Calculated properties

At the ωB97M-V//ωB97X-D3(BJ) level, PtF6 + CH3C(O)OH → Pt(CH3C(O)O)F5 + HF (protonolysis, gas phase) (remark: this method missed its lab check on activation energies; strong spin-orbit coupling is left out) shows an activation enthalpy at 298 K relative to the separated reactants on the triplet surface of -22.0 kJ mol⁻¹.

At the PBEsol level, a single Al adatom at a B step (with a triangular microfacet) of Re(0001) shows an energy at the lower step edge relative to the terrace of -0.702 eV.